DFT results

Within r²SCAN, GaZnCuSe3 (Cm) is found to have a density of 5.44 g/cm³, an energy above competing phases of 15 meV/atom and a cohesive energy of 3.28 eV/atom. Within r²SCAN+U, Cs3VF8 (P63mc) is found to have a density of 4.01 g/cm³ and an energy above competing phases of 28 meV/atom. Sn5Ni6Er3 (Immm) was studied in r²SCAN, where its density equals 9.62 g/cm³, its energy above competing phases equals 21 meV/atom and its states at Fermi level equals 0.77 per eV per atom. Within r²SCAN, LiMn(PO4)(OH) (P-1) is found to have a density of 3.34 g/cm³, an energy above competing phases of -2 meV/atom and a cohesive energy of 4.92 eV/atom. Within r²SCAN, CuPt2Sr2 (Immm) is found to have a density of 9.20 g/cm³, an energy above competing phases of -2 meV/atom, a cohesive energy of 4.49 eV/atom and a states at Fermi level of 0.31 per eV per atom. Within r²SCAN, LiNiSn2 (Fm-3m) is found to have a density of 7.24 g/cm³, an energy above competing phases of 186 meV/atom, a cohesive energy of 3.24 eV/atom and a states at Fermi level of 0.44 per eV per atom. GaBiO3 (Pcca) was studied in r²SCAN+rVV10, where its density equals 7.93 g/cm³, its energy above competing phases equals 16 meV/atom and its cohesive energy equals 4.57 eV/atom. Nb2TaC3 (C2/m) was studied in r²SCAN, where its density equals 9.95 g/cm³, its energy above competing phases equals 13 meV/atom, its cohesive energy equals 7.94 eV/atom and its states at Fermi level equals 0.31 per eV per atom.